Simulation summary

K2TiBr4I2 in C2/m by r²SCAN => mean bond length between the K site and its 12 nearest neighbours 3.839 Å